Computed values

| compound | symmetry | case | theory | result |
|---|---|---|---|---|
| ZnHgS2 | Pmn21 | - | Stillinger-Weber (force field) | modulus of rigidity (Hill average) 27.05 GPa; Hill Young's modulus EH 73.06 GPa; Γ-point frequency of the computational cell's topmost phonon branch 452.9 cm-1 |
| WMoS4 | P-6m2 | - | r²SCAN+rVV10 | modulus of rigidity (Hill average) 41.41 GPa; Hill Young's modulus EH 100.7 GPa; elastic modulus C11 244.0 GPa; elastic modulus C12 60.32 GPa; elastic modulus C13 10.14 GPa; elastic modulus C33 48.65 GPa |
| Al2AsBi | P-4m2 | - | DFT (PBEsol) | modulus of rigidity (Hill average) 29.84 GPa; Hill Young's modulus EH 75.93 GPa; elastic modulus C11 102.5 GPa; elastic modulus C12 22.97 GPa; elastic modulus C13 41.64 GPa; elastic modulus C33 82.73 GPa |
| HfSeS | P-3m1 | 4 + 4 superlattice | PBE+D3(BJ) | modulus of rigidity (Hill average) 28.07 GPa; Hill Young's modulus EH 67.93 GPa; elastic modulus C11 132.0 GPa; elastic modulus C12 24.66 GPa; elastic modulus C13 9.29 GPa; elastic modulus C33 47.53 GPa |
| HgAs2 | I4_122 | - | PET-OMAD-S (machine-learned potential) | modulus of rigidity (Hill average) 16.94 GPa; Hill Young's modulus EH 44.34 GPa; elastic modulus C11 42.87 GPa; elastic modulus C12 31.38 GPa; elastic modulus C13 34.36 GPa; elastic modulus C33 76.46 GPa |
| Hg4TeSSe2 | P3m1 | 1 + 1 superlattice | Stillinger-Weber (force field) | modulus of rigidity (Hill average) 17.23 GPa; Hill Young's modulus EH 46.44 GPa; elastic modulus C11 72.56 GPa; elastic modulus C12 39.98 GPa; elastic modulus C13 37.76 GPa; elastic modulus C33 82.27 GPa |
| LaYSc2O6 | P-6m2 | 2 + 2 superlattice | MACE-MPA-0 (machine-learned potential) | modulus of rigidity (Hill average) 61.60 GPa; Hill Young's modulus EH 161.3 GPa; polycrystalline Poisson's ratio ν (Hill average) 0.309; longitudinal wave velocity of the polycrystalline aggregate 6.874 km/s; S-wave velocity of the polycrystalline material 3.611 km/s; Debye characteristic temperature from elastic data 492.6 K |
| CoCu | P4/nmm | 2 + 2 superlattice | EAM (force field) | modulus of rigidity (Hill average) 57.01 GPa; Hill Young's modulus EH 150.0 GPa; polycrystalline Poisson's ratio ν (Hill average) 0.316; longitudinal wave velocity of the polycrystalline aggregate 4.897 km/s; S-wave velocity of the polycrystalline material 2.541 km/s; Debye characteristic temperature from elastic data 374.9 K |
| Al2PAs | R3m | - | GFN1-xTB (tight binding) | modulus of rigidity (Hill average) 33.58 GPa; Hill Young's modulus EH 86.63 GPa; elastic modulus C11 121.9 GPa; elastic modulus C12 47.33 GPa; elastic modulus C13 38.14 GPa; elastic modulus C33 127.7 GPa |
| YNiIr | Imma | 1 + 1 superlattice | PET-OMat-S (machine-learned potential) | modulus of rigidity (Hill average) 61.49 GPa; Hill Young's modulus EH 162.6 GPa; Γ-point frequency of the computational cell's topmost phonon branch 253.3 cm-1; polycrystalline Poisson's ratio ν (Hill average) 0.322; longitudinal wave velocity of the polycrystalline aggregate 4.564 km/s; S-wave velocity of the polycrystalline material 2.337 km/s |
| cubic BaCl2 | - | - | DFT (PBE) | modulus of rigidity (Hill average) 11.77 GPa; Hill Young's modulus EH 31.18 GPa; elastic modulus C11 51.45 GPa; elastic modulus C12 18.85 GPa; elastic modulus C44 9.44 GPa; polycrystalline Poisson's ratio ν (Hill average) 0.325 |
| K2SnGeSb2 | P3m1 | 2 + 2 superlattice | r2SCAN meta-GGA | modulus of rigidity (Hill average) 16.26 GPa; Hill Young's modulus EH 40.32 GPa; polycrystalline Poisson's ratio ν (Hill average) 0.240; longitudinal wave velocity of the polycrystalline aggregate 3.400 km/s; S-wave velocity of the polycrystalline material 1.988 km/s; Debye characteristic temperature from elastic data 201.6 K |
| BaSrCl4 | P4/mmm | 1 + 1 superlattice | DFT-LDA | modulus of rigidity (Hill average) 14.67 GPa; Hill Young's modulus EH 39.52 GPa; polycrystalline Poisson's ratio ν (Hill average) 0.347; longitudinal wave velocity of the polycrystalline aggregate 4.185 km/s; S-wave velocity of the polycrystalline material 2.026 km/s; Debye characteristic temperature from elastic data 222.2 K |
| Cu2ScGaO4 | P-6m2 | 2 + 2 superlattice | DFT (PBEsol) | modulus of rigidity (Hill average) 49.90 GPa; Hill Young's modulus EH 135.1 GPa; polycrystalline Poisson's ratio ν (Hill average) 0.353; longitudinal wave velocity of the polycrystalline aggregate 6.394 km/s; S-wave velocity of the polycrystalline material 3.045 km/s; Debye characteristic temperature from elastic data 448.0 K |
| TaNbCN | Pmm2 | 1 + 1 superlattice | MACE-MPA-0 (machine-learned potential) | modulus of rigidity (Hill average) 108.6 GPa; Hill Young's modulus EH 290.8 GPa; polycrystalline Poisson's ratio ν (Hill average) 0.339; longitudinal wave velocity of the polycrystalline aggregate 6.357 km/s; S-wave velocity of the polycrystalline material 3.140 km/s; Debye characteristic temperature from elastic data 467.7 K |
| Cd4S2TeSe | P-4m2 | 1 + 1 superlattice | DFT (PBEsol) | modulus of rigidity (Hill average) 15.36 GPa; Hill Young's modulus EH 42.01 GPa; elastic modulus C11 80.70 GPa; elastic modulus C12 32.57 GPa; elastic modulus C13 46.51 GPa; elastic modulus C33 63.21 GPa |